Simulation summary

Compound & Space group & Functional & Remark & ΔEf [eV atom⁻¹] & measured \\
\hline
Cu4W & I4/mmm & DFT (PBEsol) & - & 0.15 & - \\
Na2HgSiS2Se2 & Fmm2 & DFT (PBEsol) & - & -0.70 & - \\
Mg2Ti4CN & P-3m1 & hybrid DFT (HSE06) & - & -0.78 & - \\
InRhNiHf & F-43m & DFT (r2SCAN) & - & -0.60 & - \\
cubic BaF2 & - & DFT (r2SCAN) & - & -4.21 & formation enthalpy -1207.1 kJ/mol, or -4.1703 eV/atom (298 K) \\
Al2Ga2P3Sb & C2 & SG4 & - & -0.30 & - \\
GaRbAsH & P3m1 & optPBE-vdW & - & -0.42 & - \\
AlZn2Mn3 & Cmmm & DFT (LDA) & doubtful: it includes the strain energy of another functional's geometry & 0.15 & - \\
FeLiI4 & I-4 & DFT (PBEsol) & not the ground state & -0.66 & - \\
AlGaSe5 & I-4 & rSCAN & - & -0.57 & - \\
Cd2Zn3S3Te2 & R3m & SG4 & - & -0.45 & - \\
Ta4TiHf3Ge4 & I4mm & DFT (LDA) & doubtful: it includes the strain energy of another functional's geometry & -0.56 & - \\
MgPtP & P-6m2 & RPA@r²SCAN & - & -0.61 & - \\
ZnBeTe2 & Pmn21 & DFT (r2SCAN) & - & -0.50 & - \\
SrAg2Al3 & P6/mmm & DFT (r2SCAN) & - & -0.30 & - \\
MgHfN2 & R-3m & hybrid DFT (HSE06) & doubtful: it includes the strain energy of another functional's geometry & -1.61 & - \\